{"compound": "W2N (fcc metal with ordered N in half of its octahedral holes)(001) / hcp Ru(0001) junction", "system": "listed bottom to top, common cell with 5:15 surface unit cells, peak strain 1.8%, successive crystals' close-packed directions rotated 4°", "method": "r2SCAN", "remark": "an idealized interface", "interlayer spacing (between the lower W2N and the upper Ru) [Å]": 2.32, "closest N–Ru contact between the W2N below and the ruthenium above [Å]": 2.20, "closest W–Ru contact between the W2N below and the ruthenium above [Å]": 2.47}